First-principles data

DFT-PBEsol gives a (100)-oriented surface of CaIr₂SiGe (#129) (d_slab = 8.3 Å) a density of states within about 0.2 eV of the Fermi energy of 0.427 states/eV per atom.
DFT-PBEsol predicts that a neutral Hf vacancy in Hf-In compound HfIn₂ (#123) (24-atom host supercell) has a density of states within about 0.4 eV of the Fermi energy of 0.715 states/eV per atom.